[DFT-PBEsol] AlB2-type yttrium diboride, -1% uniaxial strain along [11-20]: lowest ω_opt(Γ) (< 0 if imaginary) = 355.1 cm^-1, λe-ph = 0.383, electronic MFP λe (T = 300 K) = 10.05 nm
[PET-MAD-S 1.6 (machine-learned potential)] Al4P3As in R3m: lowest ω_opt(Γ) (< 0 if imaginary) = 71.10 cm^-1
[DFT-PBEsol] Ir2Sb in Fm-3m: lowest ω_opt(Γ) (< 0 if imaginary) = 154.0 cm^-1, λe-ph = 0.195, electronic MFP λe (T = 300 K) = 23.00 nm
[DFT-PBEsol] cristobalite-type boron phosphate: lowest ω_opt(Γ) (< 0 if imaginary) = 225.2 cm^-1, directionally averaged lattice thermal conductivity κL at 300 K = 49.12 W/(m·K), phonon thermal conductivity κph in the plane normal to c at 300 K = 51.60 W/(m·K), c-axis lattice thermal conductivity at 300 K = 44.17 W/(m·K), Tr(κL)/3 at 300 K with zero isotopic mass variance = 49.34 W/(m·K)